Computed values

1. MgLa<sub>2</sub>TiO<sub>6</sub> (C2/m), +2.4% strain along the [001] axis, no transverse cell relaxation: DFT-PBEsol static k value 42 [experiment: unstrained MgLa2TiO6 (P21/c): static permittivity 29 (ceramic, microwave frequency)]
2. 2H-AgAlO<sub>2</sub>: DFT-r2SCAN static k value 10
3. KNaMg<sub>2</sub>As<sub>2</sub> (P4mm): DFT-r2SCAN static k value 14
4. ScBiS<sub>3</sub> (R3c): DFT-PBEsol static k value 35
5. ZnCd<sub>3</sub>STe<sub>3</sub> (Cm): DFT-PBEsol (remark: doubtful) static k value 12
6. Mg<sub>2</sub>YNbO<sub>6</sub> (R3), using the Mg<sub>2</sub>ScNbO<sub>6</sub> cell parameters: DFT-r2SCAN static k value 15
7. Cu<sub>2</sub>SiS<sub>3</sub> (Cmc2<sub>1</sub>), uniaxially strained by +1% along [100]: DFT-PBEsol static k value 11
8. PoAlGaTe4 (I-4): DFT-r2SCAN static k value 17
9. fergusonite LaNbO4 (C2/c), -0.8% uniaxial strain along [001]: DFT-r2SCAN static k value 24 [experiment: unstrained LaNbO4 (C2/c): static permittivity 19.3 (ceramic, at microwave frequency)]
10. Mg<sub>2</sub>Cd<sub>3</sub>S<sub>4</sub>Se (Imm2): DFT-r2SCAN static k value 8
11. NaLuO2 (P63/mmc), +2% uniaxial strain along [1-100]: DFT-PBEsol static k value 16
12. tetragonal YNbO<sub>4</sub> (I4<sub>1</sub>/a), uniaxially strained by +1.5% along [001]: DFT-PBEsol static k value 20
13. SrAgSCl (P4/nmm): r²SCAN+D3(BJ)-ATM static k value 24
14. Be2SSe (I-42d): DFT-r2SCAN static k value 7
15. NaLuS<sub>2</sub> (R-3m), +3% biaxial strain in (0001), no Poisson relaxation: DFT-r2SCAN static k value 14
16. La<sub>3</sub>LuO<sub>6</sub> (P3m1), uniaxially strained by +3.6% along [0001]: DFT-PBEsol static k value 26
17. RbCsSc<sub>2</sub>S<sub>4</sub> (P-6m2): DFT-PBEsol static k value 15
18. K<sub>3</sub>GeSe<sub>3</sub> (C2/m): DFT-r2SCAN static k value 8
19. double perovskite Ba<sub>2</sub>MgMoO<sub>6</sub>: DFT-PBEsol static k value 24
20. Ra<sub>2</sub>SrS<sub>3</sub> (Immm): DFT-PBEsol static k value 16
21. CaAl<sub>2</sub>O<sub>4</sub> (P2<sub>1</sub>/m), uniaxially strained by -2.4% along [100]: DFT-r2SCAN static k value 10
22. scheelite-type ZrGeO<sub>4</sub>, +4.5% equibiaxial strain in (001): DFT-r2SCAN static k value 20
23. BaB<sub>2</sub>SnO<sub>6</sub> (R-3), -0.5% equibiaxial strain in (0001): DFT-PBEsol static k value 11 [experiment: unstrained BaB2SnO6 (dolomite type, R-3): static permittivity 8.5 (ceramic, at 1 MHz)]
24. Sr2Sc2O5 (C2/m): DFT-PBEsol static k value 14